First-principles data

Compound & Symmetry & Method & Highest zone-centre vibration of the computed cell [cm⁻¹] \\
\hline
ordered Sn₀.₂₅Si₀.₇₅O₂ & P3, trigonal & HSE06 & 1235 \\